Calculated properties

formula & symmetry & case & theory & remark & net p spin on the atom (in its PAW sphere) [electrons] \\
\hline
aluminium nitride (AlN) & - & V$_\text{N}$ center, charge -2, spin 1/2, about Cs symmetry, nucleus: N with 4 Al at 1.85 to 2.04 Å, 2.04 Å from the atom with the most spin & HSE06 hybrid DFT & - & 0.017 \\
Si2N2O & Cmc21 & vacancy of O next to a vacancy of O, charge +1, spin 1/2, about Cs symmetry, nucleus: N with 3 Si at 1.69 to 1.78 Å, 1.69 Å from the atom with the most spin, mean of 2 alike & HSE06 hybrid DFT & this charge is never the stable one & 0.039 \\
rutile titanium(IV) oxide & - & Cu$_\text{Ti}$ center, charge +2, spin 5/2, about C1 symmetry, nucleus: O with 2 Ti at 1.89 to 1.99 Å and 1 Cu at 1.96 Å, 1.96 Å from the atom with the most spin, mean of 2 alike & HSE06 hybrid DFT & a lower, rearranged state exists & 0.144 \\
monoclinic gallium sesquioxide & - & V$_\text{Ga}$ center, charge +2, spin 3/2, on the Ga site with 4 O at a mean 1.84 Å, about C1 symmetry, nucleus: O with 2 Ga at 1.98 to 2.00 Å, with the most spin & HSE06 hybrid DFT & a lower, rearranged state exists; the state is in doubt; the ground state is unsure & 0.741 \\
bixbyite diindium trioxide & - & (F$_\text{i}$–Ge$_\text{In}$) defect complex, charge +1, spin 1/2, on the In site with 6 O at a mean 2.18 Å, about C1 symmetry, nucleus: O with 1 Ge at 1.89 Å and 2 In at 2.29 to 2.37 Å, with the most spin & HSE06 hybrid DFT & a lower, rearranged state exists & 0.671 \\
zinc monoxide (ZnO) & - & (V$_\text{Zn}$–Li$_\text{Zn}$) defect complex, charge -2, spin 1/2, about C1 symmetry, nucleus: O with 2 Zn at 1.97 Å and 1 Li at 1.98 Å, with the most spin & HSE06 hybrid DFT & - & 0.714 \\
alpha-Al2O3 & R-3c & Sb on Al's site, charge -1, spin 1/2, about C3 symmetry, nucleus: O with 3 Al at 1.81 to 1.92 Å and 1 Sb at 2.08 Å, 2.08 Å from the atom with the most spin, mean of 3 alike & HSE06 hybrid DFT & - & 0.008 \\
hafnium(IV) oxide (HfO$_2$) & Pca2$_1$, orthorhombic & C$_\text{O}$ center, charge -1, spin 1/2, on the O site with 4 Hf at a mean 2.18 Å, about C1 symmetry, nucleus: O with 4 Hf at 2.14 to 2.25 Å, 2.52 Å from the atom with the most spin & HSE06 hybrid DFT & the electron may be partly the host's own & 0.046 \\
quartz (silicon(IV) oxide) & P3$_2$21, trigonal & Mg$_\text{Si}$ center, charge -1, spin 1/2, about C1 symmetry, nucleus: O with 1 Si at 1.57 Å and 1 Mg at 1.88 Å, 2.76 Å from the atom with the most spin & HSE06 hybrid DFT & HSE06, which gave the structure, may spread the hole too far & 0.138 \\
wurtzite GaN & P63mc & interstitial N next to interstitial N, charge +1, spin 1/2, about C1 symmetry, nucleus: N with 1 N at 1.39 Å and 3 Ga at 1.95 to 2.05 Å, 1.39 Å from the atom with the most spin & HSE06 hybrid DFT & - & 0.027 \\
hafnium(IV) silicate (HfSiO$_4$) & I4$_1$/amd, tetragonal & (H$_\text{i}$–V$_\text{O}$) defect complex, charge 0, spin 1/2, about Cs symmetry, nucleus: O with 1 Si at 1.62 Å and 2 Hf at 2.10 to 2.25 Å, 5.74 Å from the atom with the most spin & HSE06 hybrid DFT & this charge is never the stable one & 0.003 \\
β-trisilicon tetranitride & - & (H$_\text{i}$–V$_\text{N}$) defect complex, charge -3, spin 1/2, on the N site with 3 Si at a mean 1.74 Å, about Cs symmetry, nucleus: N with 3 Si at 1.71 to 1.83 Å, 3.63 Å from the atom with the most spin, mean of 2 alike & HSE06 hybrid DFT & - & 0.016 \\